Task: estimate the r²SCAN result for rhombohedral ScNbNi2Sn2 in R3m.
Answer: electron Frohlich coupling 0.221, electron polaron binding 7.3 meV, electron polaron mass 0.92 m_e and mean longitudinal polar phonon 33 meV